We ran rev-vdW-DF2 on the reaction HI* → H* + I* on Mo(110) precovered with 1.1 PhMe per nm² (1.75 nm² cell) (remark: not checked against measurements) and found that its reaction energy with each species adsorbed separately is -2.56 eV. When the transition state of the gas-phase abstraction Nb((CH3)3CN)(N(CH3)2)3 + CH3 → Nb((CH3)3CN)(CH3NCH2)(N(CH3)2)2 + CH4 (doublet path) is calculated with ωB97X-D3(BJ), the modulus of the imaginary frequency ω‡ is 1466 1/cm, the Hirshfeld charge of the first reactant fragment is 0.05 e and the net spin population on the first reactant fragment is 0.44.